Computed values

α-cristobalite SiO2 (101) with silanol number α_OH = 4.9 nm⁻² (single silanols), C atom (in a molecule with no bond to the surface; bonded to N and 3 C; one of 2 alike) of intact adsorbed SiH2(NHtBu)2, coverage 0.61 per nm²
functional: r2SCAN ΔSCF on r2SCAN+rVV10 geometries
remark: not checked against measurements
core-level C 1s binding-energy shift (relative to C bonded to N and 3 C in gaseous SiH2(NHtBu)2): 0.35 eV
initial-state part of the C 1s shift (relative to C bonded to N and 3 C in gaseous SiH2(NHtBu)2): 0.97 eV
final-state (screening) part of the C 1s shift (relative to C bonded to N and 3 C in gaseous SiH2(NHtBu)2): -0.62 eV